Simulation summary

1. AgPO2F2 [C2/c]: r2SCAN shifted to the HSE06 gap onset of direct absorption at 1 per μm 4.76 eV, calculated onset above band gap 1.18 eV, onset of direct absorption at 10 per μm 7.40 eV, direct absorption at 589 nm 0.00 per μm, efficiency of an ideal solar cell 0.5 μm thick by direct absorption 0.0 %
2. Ti2ON2 [P1]: r2SCAN meta-GGA elastic constant (C45) -2.7 GPa, elastic constant (C46) -1.2 GPa, elastic constant (C56) 0.8 GPa
3. Pd2SrSi2 [P4/nmm]: r2SCAN meta-GGA shear modulus 43.2 GPa, Young's modulus 113 GPa, Poisson ratio 0.31, density 6.39 g/cm³, hydrostatic bulk modulus 100 GPa, universal anisotropy index 0.61
4. RbNiS2O6 [R-3]: r2SCAN+U nearest neighbours (S–O) 1.50 Å, nearest neighbours (Ni–O) 2.04 Å, nearest neighbours (Rb–O) 2.99 Å